Simulation summary

r2SCAN gives palladium interstitial migration in β-Si3N4 (P63/m, No. 176) (path: the lowest for long-range travel along one line, charge 0) (remark: not checked against measurements) an E_mig of 0.27 eV, an activation volume for migration (positive when the barrier increases with pressure) of 0.1 Å3, a dE_m/dε for in-plane biaxial strain, (001) plane (ε > 0 in tension) of -24 meV/% and a change in migration barrier per unit tensile strain, uniaxial stress along [100] of -7 meV/%.